DFT results

Within PET-MAD-S 1.6+D3(BJ) (machine-learned potential), tetragonal AgAlSiTe<sub>4</sub> [I-4] is found to have a shear modulus (VRH average) of 18.19 GPa, an E<sub>Hill</sub> of 46.23 GPa, a C11 of 47.34 GPa, a C12 of 23.12 GPa, a C13 of 28.00 GPa and a C33 of 50.38 GPa.
tetragonal HgZn<sub>4</sub>S<sub>5</sub> [I-4m2] was studied in PET-MAD-S 1.6+D3(BJ) (machine-learned potential), where its shear modulus (VRH average) equals 26.43 GPa, its E<sub>Hill</sub> equals 70.78 GPa, its C11 equals 118.2 GPa, its C12 equals 37.47 GPa, its C13 equals 62.45 GPa and its C33 equals 99.47 GPa.
trigonal Ca<sub>2</sub>SnSe<sub>3</sub> [P-3m1] was studied in MACE-MPA-0 (machine-learned potential), where its shear modulus (VRH average) equals 28.17 GPa, its E<sub>Hill</sub> equals 70.58 GPa, its C11 equals 81.90 GPa, its C12 equals 25.28 GPa, its C13 equals 33.66 GPa and its C33 equals 79.44 GPa.
Within PET-MAD-S 1.6 (machine-learned potential), rhombohedral Mg<sub>6</sub>BeSe<sub>3</sub>Te<sub>4</sub> [R3m] is found to have a shear modulus (VRH average) of 16.22 GPa, an E<sub>Hill</sub> of 43.07 GPa, a C11 of 66.70 GPa, a C12 of 29.39 GPa, a C13 of 26.42 GPa and a C33 of 78.64 GPa.
monoclinic Cd<sub>5</sub>ZnSeS<sub>3</sub>Te<sub>2</sub> [Cm] was studied in PET-MAD-S 1.6+D3(BJ) (machine-learned potential), where its shear modulus (VRH average) equals 16.24 GPa, its E<sub>Hill</sub> equals 44.20 GPa, its maximum zone-centre vibrational frequency of the computational cell equals 298.9 1/cm, its excess enthalpy over a mechanical mixture of Cm Cd<sub>5</sub>ZnSe<sub>4</sub>Te<sub>2</sub> and Cm Cd<sub>5</sub>ZnS<sub>4</sub>Te<sub>2</sub> equals -1.075 meV/atom, its Poisson's ratio (Hill) equals 0.361 and its polycrystalline longitudinal elastic wave velocity v<sub>l</sub> equals 3.739 km s⁻¹.
Within PET-OMat-S (machine-learned potential), rhombohedral GeSi<sub>8</sub>C [R3m] is found to have a shear modulus (VRH average) of 56.79 GPa, an E<sub>Hill</sub> of 140.8 GPa, a C11 of 158.6 GPa, a C12 of 51.53 GPa, a C13 of 46.42 GPa and a C33 of 209.2 GPa.
monoclinic LiH<sub>3</sub>S<sub>2</sub> [C2/m] was studied in SevenNet-0+D3(BJ) (machine-learned potential), where its shear modulus (VRH average) equals 4.68 GPa, its E<sub>Hill</sub> equals 12.94 GPa, its maximum zone-centre vibrational frequency of the computational cell equals 2706 1/cm and its Poisson's ratio (Hill) equals 0.384.
Cs2AlF5 [P4/mmm] was studied in PET-MAD-S 1.6 (machine-learned potential), where its shear modulus (VRH average) equals 17.41 GPa, its E<sub>Hill</sub> equals 44.15 GPa, its C11 equals 55.30 GPa, its C12 equals 6.82 GPa, its C13 equals 22.90 GPa and its C33 equals 84.45 GPa.
Within SOGGA11, tetragonal LiAg<sub>2</sub>SbS<sub>4</sub> [I-4] is found to have a shear modulus (VRH average) of 14.17 GPa, an E<sub>Hill</sub> of 36.19 GPa, a C11 of 41.25 GPa, a C12 of 21.10 GPa and a C13 of 19.66 GPa.
orthorhombic Y<sub>2</sub>PdAuAl<sub>4</sub> [Amm2] was studied in PET-OMat-S (machine-learned potential), where its shear modulus (VRH average) equals 48.20 GPa, its E<sub>Hill</sub> equals 123.3 GPa, its Poisson's ratio (Hill) equals 0.279, its polycrystalline longitudinal elastic wave velocity v<sub>l</sub> equals 4.984 km s⁻¹, its transverse elastic wave velocity in the polycrystal equals 2.760 km s⁻¹ and its Debye temperature (elastic) equals 341.1 K.
Within PET-MAD-S 1.6 (machine-learned potential), cubic LiZrPtGa [F-43m] is found to have a shear modulus (VRH average) of 43.37 GPa, an E<sub>Hill</sub> of 117.2 GPa, a C11 of 157.0 GPa, a C12 of 119.0 GPa, a C44 of 74.52 GPa and a Poisson's ratio (Hill) of 0.352.
tetragonal Cu<sub>2</sub>Co<sub>2</sub>PtNi [P4/mmm] was studied in PET-OMat-S (machine-learned potential), where its shear modulus (VRH average) equals 81.68 GPa, its E<sub>Hill</sub> equals 212.7 GPa, its C11 equals 315.9 GPa, its C12 equals 98.23 GPa, its C13 equals 149.8 GPa and its C33 equals 202.0 GPa.
rhombohedral Ag<sub>4</sub>SrP<sub>2</sub> [R-3m] was studied in HISS, where its shear modulus (VRH average) equals 29.08 GPa, its E<sub>Hill</sub> equals 76.75 GPa, its C11 equals 135.3 GPa, its C12 equals 65.43 GPa, its C13 equals 37.00 GPa and its C33 equals 103.3 GPa.
Within EAM (force field), tetragonal Pt<sub>4</sub>NiAu [P4/mmm] is found to have a shear modulus (VRH average) of 47.28 GPa, an E<sub>Hill</sub> of 132.2 GPa, a C11 of 337.1 GPa, a C12 of 182.7 GPa, a C13 of 194.6 GPa and a C33 of 211.4 GPa.
Li2HF [C2/m] was studied in PET-OMAD-S (machine-learned potential), where its shear modulus (VRH average) equals 51.89 GPa, its E<sub>Hill</sub> equals 116.5 GPa, its maximum zone-centre vibrational frequency of the computational cell equals 1059 1/cm, its excess enthalpy over a mechanical mixture of Fm-3m LiF and Fm-3m LiH equals 18.45 meV/atom, its Poisson's ratio (Hill) equals 0.123 and its polycrystalline longitudinal elastic wave velocity v<sub>l</sub> equals 8.292 km s⁻¹.
trigonal Mn<sub>5</sub>HgS<sub>2</sub>Te<sub>4</sub> [P3m1] was studied in PET-OMat-S (machine-learned potential) (remark: not the ground state), where its shear modulus (VRH average) equals 10.21 GPa, its E<sub>Hill</sub> equals 27.85 GPa, its C11 equals 45.84 GPa, its C12 equals 23.68 GPa, its C13 equals 29.78 GPa and its C33 equals 51.88 GPa.